| compound | space group | system | functional | remark | room-temperature resistivity [μΩ-cm] |
|---|---|---|---|---|---|
| LaCoIrGe2 | I-4m2 | - | PBEsol | - | 19.0 |
| AgTi4SnC2 | P-6m2 | - | PBEsol | - | 34.6 |
| IrMoPt | I4mm | - | PBEsol | - | 12.6 |
| Ga2NP | R3m | uniaxial strain ε = +2% along [1-100] | PBEsol | doubtful | 43.3 |
| CaGeNiSi2 | I4mm | - | r2SCAN | - | 23.5 |
| BCaRu2Zn2 | P4/mmm | - | r2SCAN | - | 52.8 |
| HfPt2 | Cmcm | - | r2SCAN | - | 31.8 |
| B2InSeZr4 | P-6m2 | in the Zr4InC2Se lattice | PBEsol | - | 44.2 |